With PET-OMat-S (machine-learned potential), we obtain for Cr1 P2 W1 (P3m1) a volume of 14 Å³ per atom.
Experiment gives Ti3Pd5 (P4/mmm) a = 3.263, c = 11.436 Å (tetragonal tP8). Calculations on Ti3Pd5 (P4/mmm) with DFT (PBE) yield a lattice constant a of 3.302 Å and a lattice constant c of 11.52 Å.
With HSE03, we obtain for the (100) face of As3 Ga1 In2 (I-4m2) (film thickness 4.2 Å) a calculated smallest direct gap of 1.680 eV.
With DFT (PBEsol), we obtain for the (100) face of Ag1 Cu2 Sn2 (C2/m) (film thickness 3.9 Å) a surface energy of 0.8 J/m².
Calculations on a neutral zinc-on-copper antisite defect (site 3 of 3) in Cu1 O2 Zn1 (P3m1) (supercell of 48 atoms) with r²SCAN+D3(BJ) yield a density of states within about 0.4 eV of the Fermi level of 0.653 states/eV per atom.
With PET-OMat-S (machine-learned potential), we obtain for the (100) face of Ni1 Pd1 Si2 (Pmn2_1) (film thickness 11.9 Å) a surface energy of 1.3 J/m².
With r2SCAN meta-GGA, we obtain for the (110) surface of Mg2Pb (Fm-3m) (9.8 Å film) (remark: doubtful: the gap is so narrow that the bands may be crossed or inverted) a calculated smallest direct gap of 0.048 eV.
Calculations on germanium-site bismuth in Ca3 Ge1 O1 (Imma) (on 1 of 6 sublattice sites) with vdW-DF-cx (remark: doubtful: it includes the strain energy of another functional's geometry) yield a substitution energy of -0.1 eV.
Calculations on Ga1 In1 N3 Sc1 (P2_1/m) with DFT (PBE) yield a mean electron effective mass of 0.17 electron masses.
With PET-OMat-S (machine-learned potential), we obtain for Ru2 Ta1 Ti1 (P4/mmm) a lowest optical phonon at the zone centre (negative if imaginary) of 126.2 cm⁻¹.
Calculations on SnSi3CGe3 (Amm2) with MACE-MPA-0 (machine-learned potential) yield a formation energy of 0.2 eV per atom.
Calculations on a neutral P-on-As antisite (site 1 of 3) in Ga6NP2As3 (Cm) (36-atom cell, from the pure elements) with PET-OMAD-S (machine-learned potential) yield a formation energy of -0.3 eV.
Calculations on a sheet of BiSb5Se2Te7 (Cm) (2 layers) with rev-vdW-DF2 yield a mean electron effective mass of 0.10 electron masses.
Calculations on the (0001) face of Co1 Ni3 (P6_3/mmc) (film thickness 8.0 Å) with EAM (force field) yield a surface energy of 2.4 J/m².
With DFT (PBEsol), we obtain for the (110) face of Au1 Ga1 Li1 (F-43m) (film thickness 6.4 Å) a mean distance to the nearest neighbour of 2.517 Å, a distance between the film's outermost nuclei of 4.452 Å and a shortest distance between two atoms of 2.459 Å.
With PET-OMAD-S (machine-learned potential), we obtain for the (100) face of Ag3 K1 Se2 (C2/m) (film thickness 15.1 Å) a surface energy of 0.5 J/m².
Calculations on oxygen-site nitrogen (site 2 of 2) in Al1 Ga1 O3 (R3) (on 1 of 24 sublattice sites) with HSE06@PBE yield a calculated gap between filled and empty levels of 2.784 eV, a net spin moment of the cell of 1 μB and a largest spin moment on one atom of 0.264 μB.
Calculations on a neutral missing calcium atom in Bi1 Ca6 N2 Si1 (Fm-3m) (supercell of 40 atoms) with r2SCAN meta-GGA yield a density of states within about 0.4 eV of the Fermi level of 0.588 states/eV per atom.
Calculations on a neutral missing aluminum atom (next to 3 Cd and 1 Pt) in Al8 Cd2 Ni1 Pt1 (P2/m) (24-atom cell, chemical potentials of the pure elements) with DFT-LDA (remark: doubtful: it includes the strain energy of another functional's geometry) yield a formation energy of 0.9 eV.
In experiments on Ga0.75Al0.25As (alloy, F-43m), the band gap is 1.81 eV (film, 300 K, direct, reflectivity). With HSE06@PBE, we obtain for the (010) face of Al1 As4 Ga3 (Cm) (film thickness 4.1 Å) a calculated band gap of 2.3 eV.
With DFT (PBE), we obtain for the (100) face of AuCd-type MoPt (film thickness 11.3 Å) a mean distance to the nearest neighbour of 2.700 Å, a distance between the film's outermost nuclei of 8.953 Å and a shortest distance between two atoms of 2.657 Å.
Calculations on the (10-10) face of Bi2 Li3 Y1 (P-3m1) (film thickness 12.1 Å) with DFT (PBE) (remark: doubtful) yield a density of states within about 0.2 eV of the Fermi level of 0.113 states/eV per atom.
With DFT (PBE), we obtain for the neutral boron interstitial in Al6 Cu1 (C2/m) (supercell of 35 atoms) a density of states within about 0.4 eV of the Fermi level of 0.370 states/eV per atom.
With MS2, we obtain for Fe2CoPd (Pmma) a net magnetic moment of 2.0 μB per atom.
With PW91, we obtain for the (111) face of Co3 Cu1 (Pm-3m) (film thickness 6.1 Å) (remark: doubtful) a spin polarisation near the Fermi level of -79.97 %.
With BLYP, we obtain for the (11-20) face of As1 Co2 I1 (P-6m2) (film thickness 5.4 Å) a work function of 4.5 eV.
Calculations on Na1 S3 Ta1 (Pm-3m) with DFT-LDA yield a volume of 21 Å³ per atom.
With PET-MAD-S 1.6 (machine-learned potential), we obtain for Hf1 Si8 Ti1 W1 Zr1 (P2) a volume of 15 Å³ per atom.
With DFT (PBE), we obtain for germanium-site gallium (6-fold site) in Ge3 N8 Si2 Zr1 (Imm2) (on 1 of 6 sublattice sites) a lattice constant a of 5.850 Å, a lattice constant b of 5.934 Å, a lattice constant c of 8.337 Å, a mean distance from the doped site to its 6 nearest neighbours of 2.072 Å and a change in volume per atom of 0.497 %.
With r²SCAN+D3(BJ), we obtain for a two-dimensional structure of Se6 Ti1 Zr2 (C2/m) (thickness 1 layer) a formation energy of -1.4 eV per atom.
Calculations on a two-dimensional structure of Cl1 Ga1 Te1 (Pnnm) (2-layer) with PBE0@PBE yield a calculated smallest direct gap of 3.763 eV.
Calculations on the (11-20) face of Al1 N2 Sc1 (R3m) (film thickness 6.6 Å) with rSCAN yield a calculated band gap of 2.3 eV.